Task: estimate the MACE-MPA-0 (machine-learned potential) result for orthorhombic ordered Al0.75In0.25P (Amm2) (Imm2 atomic arrangement).
Answer: energy per atom referenced to the P-43m atomic arrangement 10.83 meV per atom

Q: What does PET-MAD-S 1.6 (machine-learned potential) give for ZnCd3S4 (Amm2) (Imm2 order)?
A: The energy per atom referenced to the P-43m atomic arrangement is 11.07 meV per atom.